CdI2 in P42/nmc / r2SCAN+rVV10 / calculated band gap 2.57 eV [observed: CdI2 (phase not stated): band gap 3.48 eV]
CuNO₃ in Cc, No. 9, (111̄) surface plane / r2SCAN+U+rVV10 / surface energy 0.32 J/m²
Ru₃SrO₆ in C2/m, No. 12 / r2SCAN meta-GGA (remark: the magnetic order is undecided) / net magnetic moment 0.40 μB per atom
Sc₃SbS₃ in I4₁32, No. 214 / r2SCAN meta-GGA / formation energy -1.82 eV per atom
Cu3AuI4 in P-43m, (331) surface / r2SCAN+rVV10 / surface energy 0.21 J/m²
AlZn₂AgTe₄ in I4̄2m, No. 121 / r2SCAN+rVV10 / formation energy -0.46 eV per atom
Ca₅TeS₄ in R3̄m, No. 166 / r2SCAN meta-GGA / shear modulus 39 GPa / Young's modulus 95 GPa
Ca₃BN₃ in P4/mmm, No. 123 / the study of doping limits (r2SCAN, against HSE06's band edges) / p-type doping limit above the valence-band top 0.00 eV / n-type doping limit below the conduction-band bottom -0.74 eV
SnZnP₂ in P31m, No. 157 / r2SCAN+rVV10 / shear modulus 42 GPa / Young's modulus 106 GPa
ZnLu₂Se₄ in P6₃mc, No. 186 / r2SCAN+rVV10 / bulk modulus 65 GPa
Hf5C4S2 in P-3m1 / r2SCAN meta-GGA / density 10.10 g/cm³ / cohesive energy 7.45 eV/atom / states at Fermi level 0.133 per eV per atom
Sn₈AlPd₃₉Sc₇Si in Imm2, No. 44 / r2SCAN meta-GGA / formation energy -0.69 eV per atom
Ba3CaTi4O12 in Im-3m / r2SCAN meta-GGA / formation energy -3.39 eV per atom
Li3AlSb2 in Cmce / HSE06 hybrid DFT / calculated band gap 1.36 eV
BiAgLaSb₃O₁₁ in P23, No. 195 / r2SCAN meta-GGA / calculated band gap 1.14 eV
TiYbLaN₃ in C2/c, No. 15 / HSE06 hybrid DFT / calculated band gap 1.29 eV